| crystal | space group | system | functional | remark | result | expt. |
|---|---|---|---|---|---|---|
| Sc2RuPd | Fm-3m, cubic | - | DFT (LDA) | - | average DOS within approximately ±0.2 eV of the Fermi level 0.386 states/eV per atom; average Fermi velocity 4.748 10⁵ m/s | - |
| PdFeOTe | P4/nmm, tetragonal | -0.5% uniaxial strain along [110] | hybrid DFT (HSE06) | doubtful: it relaxed to a cell whose proportions differ from the given one's by over 8% | calculated bandgap 0.00 eV | - |
| scheelite-type lanthanum arsenate | - | - | vdW-DF-cx | - | calculated bandgap 3.70 eV | - |
| SrRh2Sn2 | I4/mmm | on the lattice of SrAg2Sn2 | r2SCAN+SOC | - | average DOS within approximately ±0.2 eV of the Fermi level 0.710 states/eV per atom | - |
| Zn4Hf3SnO12 | P-1, triclinic | - | DFT (PBEsol) | - | mean atomic volume 11.2 Å³ per atom | - |
| ScO2 | C2/m | +1.5% uniaxial strain along [100] | optB88-vdW | - | mean atomic volume 10.7 Å³ per atom | - |
| 4H-tin disulfide | - | - | r2SCAN+D3(BJ) | - | lattice parameter along the a axis 3.658 angstrom; c 11.90 angstrom; crystal density 4.402 g/cc; mean nearest-neighbor separation 2.569 angstrom | a = 3.65, c = 11.8 Å (berndtite-4H); SnS2 (berndtite, P-3m1): density 4.5 g/cm³ (synthetic) |
| SrYAuSeTe2 | Cmcm | - | hybrid DFT (HSE06) | - | calculated bandgap 1.42 eV | - |
| HfNb3V2N6 | P3m1 | - | r2SCAN+SOC | - | formation enthalpy -1.30 eV atom⁻¹ | - |
| Ag3Ge | Pm-3m | - | DFT (r2SCAN) | - | formation enthalpy 0.15 eV atom⁻¹ | - |
| LuInS2 | R3m | on the lattice of LuInSe2 | DFT (PBEsol) | - | lowest zone-center optical phonon frequency (negative if imaginary) 34.64 cm⁻¹; ε_∞ (isotropic average) 8.235; zero-frequency electronic refractive index (directional average) 2.870 | - |
| GaAl3BAs5 | R3m | on the lattice of InAl3BAs5 | MGGAC | - | calculated bandgap 0.99 eV | - |
| TiNb2Al2 | P4/mbm, tetragonal | - | DFT (r2SCAN) | - | formation enthalpy -0.33 eV atom⁻¹ | - |
| YScAlN3 | P3m1, trigonal | - | GW (G₀W₀@PBE) | - | calculated minimum vertical band gap 2.309 eV | - |
| AlB2N3 | Imm2, orthorhombic | at 2 GPa | PET-OMAD-S (machine-learned potential) | - | direction-averaged lattice contribution to the thermal conductivity at 300 K 137.8 W/(m·K); direction-averaged lattice contribution to the thermal conductivity at 300 K with every element isotopically pure 145.5 W/(m·K) | - |
| SrCdAsI | R-3m, rhombohedral | +2% biaxial strain in the (0001) plane | LDA (VWN) | - | calculated bandgap 0.35 eV | - |
| Cd5S2Te3 | I-4m2 | - | SCAN+rVV10 | - | mean atomic volume 30.3 Å³ per atom | - |
| RbKAlF5 | Pmmm, orthorhombic | - | AM05 | doubtful | m_h* (harmonic average over directions) 4.589 m0 | - |
| PtAg2Cu4 | I4/mmm, tetragonal | - | MACE-MPA-0 (machine-learned potential) | - | formation enthalpy 0.10 eV atom⁻¹ | - |
| chalcostibite copper antimony disulfide | - | +3.6% uniaxial strain along [100] | DFT (r2SCAN) | - | lowest zone-center optical phonon frequency (negative if imaginary) 34.07 cm⁻¹ | - |
| TaTiNbAu | P4mm, tetragonal | - | DFT (PBEsol) | without LO-TO splitting | highest optical phonon frequency at Γ 259 cm⁻¹ | - |
| Fe4Co5 | I4/mmm, tetragonal | on the lattice of Fe4Pd5 | DFT (PBEsol) | - | magnetization M 2.16 μB per atom | - |
| Zr2PdBi3 | P-4m2, tetragonal | - | hybrid DFT (HSE06) | - | mean atomic volume 23.9 Å³ per atom | - |
| RbLiGa2S4 | I-4, tetragonal | +3% biaxial strain in the (100) plane | PET-OMAD-S (machine-learned potential) | without LO-TO splitting | highest optical phonon frequency at Γ 355 cm⁻¹ | - |
| Cs2TiCl6 | Fm-3m | - | DFT (r2SCAN) | - | ε_∞ (isotropic average) 3.006; zero-frequency electronic refractive index (directional average) 1.734; birefringence Δn (n_e − n_o) 0.000 | - |
| Si2Se3S | P2_1, monoclinic | - | SCAN+rVV10 | - | m_h* (harmonic average over directions) 1.296 m0; mixing energy relative to SiS2 and SiSe2 in the P21/c structure 2.578 meV atom⁻¹ | - |
| SrAg3Ga2 | P6/mmm, hexagonal | - | DFT (PBEsol) | - | ρλ along the c-axis 10.95 10⁻¹⁶ Ω m² | - |
| Ca2BiSbO6 | R3, rhombohedral | - | QSGW | - | calculated bandgap 4.81 eV | - |
| ZrRhSb | F-43m | - | MS0 | - | calculated bandgap 1.35 eV | - |
| bismuth arsenate (BiAsO4) | I4_1/a, tetragonal | -1.5% biaxial strain in the (110) plane | DFT (r2SCAN) | - | lowest zone-center optical phonon frequency (negative if imaginary) 78.01 cm⁻¹; ε_∞ (isotropic average) 4.966; zero-frequency electronic refractive index (directional average) 2.228 | unstrained BiAsO4 (tetrarooseveltite, scheelite type, I41/a): refractive index 2.2 (at 589 nm, mean index) |
| CuIn3Sb2Te2 | P-4m2 | - | DFT (r2SCAN) | without LO-TO splitting | highest optical phonon frequency at Γ 184 cm⁻¹ | - |
| Sn2WS5Se | P3m1, trigonal | - | rVV10 | - | lowest zone-center optical phonon frequency (negative if imaginary) 22.20 cm⁻¹ | - |